1. orthorhombic Y2CoSi (space group Amm2): r2SCAN bare plasma frequency ω_pl 2.23 eV, rms Fermi velocity ⟨v_F²⟩^(1/2) 2.55 ×10⁵ m/s, bulk resistivity × electron mean free path 27.9 ×10⁻¹⁶ Ω m², ω_p,min 1.46 eV, largest principal plasma frequency 2.66 eV, product of resistivity and electron mean free path along the most favourable axis 21.4 ×10⁻¹⁶ Ω m²
2. hexagonal SrCo3Ga2 (space group P6/mmm): r2SCAN bare plasma frequency ω_pl 4.07 eV, rms Fermi velocity ⟨v_F²⟩^(1/2) 4.04 ×10⁵ m/s, bulk resistivity × electron mean free path 16.5 ×10⁻¹⁶ Ω m², ω_p,min 3.62 eV, largest principal plasma frequency 4.86 eV, product of resistivity and electron mean free path along the most favourable axis 15.8 ×10⁻¹⁶ Ω m²
3. orthorhombic CaMg4Ag (space group Pmma): r2SCAN bare plasma frequency ω_pl 4.92 eV, rms Fermi velocity ⟨v_F²⟩^(1/2) 7.23 ×10⁵ m/s, bulk resistivity × electron mean free path 15.8 ×10⁻¹⁶ Ω m², ω_p,min 3.72 eV, largest principal plasma frequency 5.60 eV, product of resistivity and electron mean free path along the most favourable axis 12.6 ×10⁻¹⁶ Ω m²
4. Ca4In2Al (space group R-3m): r2SCAN bare plasma frequency ω_pl 2.80 eV, rms Fermi velocity ⟨v_F²⟩^(1/2) 5.34 ×10⁵ m/s, bulk resistivity × electron mean free path 33.8 ×10⁻¹⁶ Ω m², ω_p,min 2.35 eV, largest principal plasma frequency 3.01 eV, product of resistivity and electron mean free path along the most favourable axis 29.5 ×10⁻¹⁶ Ω m²
5. orthorhombic La3IrSb (space group Pnma): r²SCAN+rVV10 bare plasma frequency ω_pl 1.63 eV, rms Fermi velocity ⟨v_F²⟩^(1/2) 1.94 ×10⁵ m/s, bulk resistivity × electron mean free path 37.8 ×10⁻¹⁶ Ω m², ω_p,min 1.35 eV, largest principal plasma frequency 2.07 eV, product of resistivity and electron mean free path along the most favourable axis 24.1 ×10⁻¹⁶ Ω m²
6. orthorhombic PdAu2Al2 (space group Cmc21): r2SCAN bare plasma frequency ω_pl 5.68 eV, rms Fermi velocity ⟨v_F²⟩^(1/2) 8.20 ×10⁵ m/s, bulk resistivity × electron mean free path 13.5 ×10⁻¹⁶ Ω m², ω_p,min 4.35 eV, largest principal plasma frequency 6.40 eV, product of resistivity and electron mean free path along the most favourable axis 11.5 ×10⁻¹⁶ Ω m²
7. rhombohedral Sc4NiRu2In (space group R-3m): r2SCAN bare plasma frequency ω_pl 3.78 eV, rms Fermi velocity ⟨v_F²⟩^(1/2) 4.95 ×10⁵ m/s, bulk resistivity × electron mean free path 18.3 ×10⁻¹⁶ Ω m², ω_p,min 3.60 eV, largest principal plasma frequency 3.87 eV, product of resistivity and electron mean free path along the most favourable axis 17.5 ×10⁻¹⁶ Ω m²
8. CoRhAs (space group Pnma): r2SCAN bare plasma frequency ω_pl 2.72 eV, rms Fermi velocity ⟨v_F²⟩^(1/2) 2.65 ×10⁵ m/s, bulk resistivity × electron mean free path 21.4 ×10⁻¹⁶ Ω m², ω_p,min 2.60 eV, largest principal plasma frequency 2.78 eV, product of resistivity and electron mean free path along the most favourable axis 19.9 ×10⁻¹⁶ Ω m²
9. Pt5InSb (space group P4/mmm): r2SCAN bare plasma frequency ω_pl 2.89 eV, rms Fermi velocity ⟨v_F²⟩^(1/2) 5.60 ×10⁵ m/s, bulk resistivity × electron mean free path 35.5 ×10⁻¹⁶ Ω m², ω_p,min 2.69 eV, largest principal plasma frequency 3.25 eV, product of resistivity and electron mean free path along the most favourable axis 32.3 ×10⁻¹⁶ Ω m²
10. orthorhombic Mn4BiSb3 (space group Pmm2): r2SCAN bare plasma frequency ω_pl 4.44 eV, rms Fermi velocity ⟨v_F²⟩^(1/2) 6.34 ×10⁵ m/s, bulk resistivity × electron mean free path 17.4 ×10⁻¹⁶ Ω m², ω_p,min 4.37 eV, largest principal plasma frequency 4.48 eV, product of resistivity and electron mean free path along the most favourable axis 16.0 ×10⁻¹⁶ Ω m²
11. triclinic Ag3Au7Al2 (space group P-1): r2SCAN bare plasma frequency ω_pl 5.63 eV, rms Fermi velocity ⟨v_F²⟩^(1/2) 8.98 ×10⁵ m/s, bulk resistivity × electron mean free path 14.6 ×10⁻¹⁶ Ω m², ω_p,min 5.17 eV, largest principal plasma frequency 6.10 eV, product of resistivity and electron mean free path along the most favourable axis 12.6 ×10⁻¹⁶ Ω m²
12. monoclinic La3Mg7Pd4 (space group C2/m): r2SCAN bare plasma frequency ω_pl 3.31 eV, rms Fermi velocity ⟨v_F²⟩^(1/2) 3.96 ×10⁵ m/s, bulk resistivity × electron mean free path 19.2 ×10⁻¹⁶ Ω m², ω_p,min 2.32 eV, largest principal plasma frequency 4.24 eV, product of resistivity and electron mean free path along the most favourable axis 12.5 ×10⁻¹⁶ Ω m²
13. tetragonal SrNiRhP2 (space group I-4m2): r2SCAN bare plasma frequency ω_pl 4.49 eV, rms Fermi velocity ⟨v_F²⟩^(1/2) 4.35 ×10⁵ m/s, bulk resistivity × electron mean free path 11.4 ×10⁻¹⁶ Ω m², ω_p,min 3.26 eV, largest principal plasma frequency 5.00 eV, product of resistivity and electron mean free path along the most favourable axis 8.91 ×10⁻¹⁶ Ω m²
14. tetragonal TiGaSb (space group P4/nmm): r2SCAN bare plasma frequency ω_pl 4.28 eV, rms Fermi velocity ⟨v_F²⟩^(1/2) 4.37 ×10⁵ m/s, bulk resistivity × electron mean free path 12.8 ×10⁻¹⁶ Ω m², ω_p,min 2.77 eV, largest principal plasma frequency 4.86 eV, product of resistivity and electron mean free path along the most favourable axis 10.3 ×10⁻¹⁶ Ω m²
15. PuNi2GeH (space group Cmcm): r2SCAN bare plasma frequency ω_pl 2.22 eV, rms Fermi velocity ⟨v_F²⟩^(1/2) 2.19 ×10⁵ m/s, bulk resistivity × electron mean free path 23.6 ×10⁻¹⁶ Ω m², ω_p,min 1.78 eV, largest principal plasma frequency 2.66 eV, product of resistivity and electron mean free path along the most favourable axis 17.5 ×10⁻¹⁶ Ω m²
16. tetragonal Nb2RhIr9 (space group P4/mmm): r2SCAN bare plasma frequency ω_pl 4.74 eV, rms Fermi velocity ⟨v_F²⟩^(1/2) 4.13 ×10⁵ m/s, bulk resistivity × electron mean free path 10.1 ×10⁻¹⁶ Ω m², ω_p,min 3.45 eV, largest principal plasma frequency 5.27 eV, product of resistivity and electron mean free path along the most favourable axis 8.30 ×10⁻¹⁶ Ω m²
17. orthorhombic Ba3Ge2Sb2 (space group Immm): r²SCAN+rVV10 bare plasma frequency ω_pl 2.71 eV, rms Fermi velocity ⟨v_F²⟩^(1/2) 4.87 ×10⁵ m/s, bulk resistivity × electron mean free path 37.9 ×10⁻¹⁶ Ω m², ω_p,min 1.70 eV, largest principal plasma frequency 3.86 eV, product of resistivity and electron mean free path along the most favourable axis 23.7 ×10⁻¹⁶ Ω m²
18. tetragonal La5Pd2Bi (space group I4/mcm): r2SCAN bare plasma frequency ω_pl 2.03 eV, rms Fermi velocity ⟨v_F²⟩^(1/2) 2.26 ×10⁵ m/s, bulk resistivity × electron mean free path 29.4 ×10⁻¹⁶ Ω m², ω_p,min 1.74 eV, largest principal plasma frequency 2.16 eV, product of resistivity and electron mean free path along the most favourable axis 26.4 ×10⁻¹⁶ Ω m²
19. FeRh4Ge2 (space group R-3m): r2SCAN bare plasma frequency ω_pl 3.93 eV, rms Fermi velocity ⟨v_F²⟩^(1/2) 5.31 ×10⁵ m/s, bulk resistivity × electron mean free path 21.4 ×10⁻¹⁶ Ω m², ω_p,min 3.66 eV, largest principal plasma frequency 4.06 eV, product of resistivity and electron mean free path along the most favourable axis 20.1 ×10⁻¹⁶ Ω m²
20. Ag5Mn2Cl12 (space group C2/m): r²SCAN+U bare plasma frequency ω_pl 1.28 eV, rms Fermi velocity ⟨v_F²⟩^(1/2) 1.92 ×10⁵ m/s, bulk resistivity × electron mean free path 68.7 ×10⁻¹⁶ Ω m², ω_p,min 0.49 eV, largest principal plasma frequency 1.91 eV, product of resistivity and electron mean free path along the most favourable axis 37.8 ×10⁻¹⁶ Ω m²
21. hexagonal Mg3Ru3Ga2B (space group P-62m): r2SCAN bare plasma frequency ω_pl 3.07 eV, rms Fermi velocity ⟨v_F²⟩^(1/2) 3.21 ×10⁵ m/s, bulk resistivity × electron mean free path 21.1 ×10⁻¹⁶ Ω m², ω_p,min 2.64 eV, largest principal plasma frequency 3.78 eV, product of resistivity and electron mean free path along the most favourable axis 11.8 ×10⁻¹⁶ Ω m²
22. monoclinic La4Ag2S (space group C2/m): r2SCAN bare plasma frequency ω_pl 2.28 eV, rms Fermi velocity ⟨v_F²⟩^(1/2) 2.70 ×10⁵ m/s, bulk resistivity × electron mean free path 27.6 ×10⁻¹⁶ Ω m², ω_p,min 1.75 eV, largest principal plasma frequency 2.72 eV, product of resistivity and electron mean free path along the most favourable axis 19.9 ×10⁻¹⁶ Ω m²
23. Ti9C4O2 (space group P-3c1): r2SCAN bare plasma frequency ω_pl 2.20 eV, rms Fermi velocity ⟨v_F²⟩^(1/2) 1.76 ×10⁵ m/s, bulk resistivity × electron mean free path 19.8 ×10⁻¹⁶ Ω m², ω_p,min 2.19 eV, largest principal plasma frequency 2.23 eV, product of resistivity and electron mean free path along the most favourable axis 19.6 ×10⁻¹⁶ Ω m²
24. orthorhombic Sr2AgSn6 (space group Amm2): r2SCAN bare plasma frequency ω_pl 4.58 eV, rms Fermi velocity ⟨v_F²⟩^(1/2) 8.26 ×10⁵ m/s, bulk resistivity × electron mean free path 21.2 ×10⁻¹⁶ Ω m², ω_p,min 1.50 eV, largest principal plasma frequency 5.70 eV, product of resistivity and electron mean free path along the most favourable axis 13.7 ×10⁻¹⁶ Ω m²